First-principles data

Crystal	Symmetry	Case	Functional	Work function [eV]
(0001)-oriented Zr₃C₂ surface	#167	5.4 Å film	DFT (PBEsol)	4.18
(112̄0)-oriented LiPt surface	#187	4.1 Å film	DFT-LDA	4.02